Calculated properties

compound, space group, system, functional, remark, result, experiment
SnSi3, "Pmn21, #31", "(1 0 0) surface plane, hydrogen-terminated film, 6.0 Å thick", HSE06@PBE, -, ionization potential 5.13 eV, -
WGeSi, -, "(110) thin film, approximately 9 Å thick, with Sn on the outermost Ge sites", rSCAN, -, work function 4.56 eV, -
rock-salt ZnO, Fm-3m, -, HSE06@PBE, -, theoretical band gap 2.71 eV, "ZnO (hexagonal): band gap 3.3 eV (4 K, direct)"
NbWTe4, "P-6m2, #187", "neutral hydrogen interstitial, 24-atom host supercell, chemical potentials taken from the elemental phases", MACE-MPA-0 (machine-learned potential), doubtful: it includes the strain energy of another functional's geometry, formation energy -0.51 eV, -
Mo2S3Se, P21/m, -, LDA, doubtful: it includes the strain energy of another functional's geometry, formation energy -1.00 eV per atom, -
cubic perovskite BiAlO3, -, -, r²SCAN, doubtful, hole mass (harmonic mean over directions) 1.209 m_e, -
scheelite SrWO4, I41/a, "(001) surface, 5.9 Å film", WC, -, theoretical smallest direct gap 4.484 eV, -
Al4PAs2Sb, P-42m, -, GFN1-xTB (tight binding), -, bulk modulus 70 GPa, -